Simulation summary

PBEsol predicts that Fe4Ga3Ge in R3 has a theoretical band gap of 0.00 eV. HSE06 predicts that AuAg in P21/m, monoclinic has an incompressibility of 113 GPa. PBEsol predicts that Ti2Mo2N3 in I4/mmm has a volume per atom of 10.5 Å3/atom. HSE06 predicts that Fe5Co2Pt in R3m, rhombohedral (+4.5% biaxial strain parallel to (0001), zero out-of-plane strain) has a theoretical band gap of 0.00 eV.